Computed values

HCl on the hydroxylated (0001) surface of hexagonal La2O3 carrying 10.0 OH groups per nm², non-dissociative adsorption, θ = 0.83 nm⁻² | r2SCAN+rVV10 (remark: one of several forms of this termination; the surface is metastable, as it has a lower form; at best metastable, as a reacted form is lower in r2SCAN+rVV10) | shortest nonbonded Cl···La distance between adsorbate Cl and surface La: 4.32 angstrom | largest change in d(Cl–H) from the free to the adsorbed molecule: 0.005 angstrom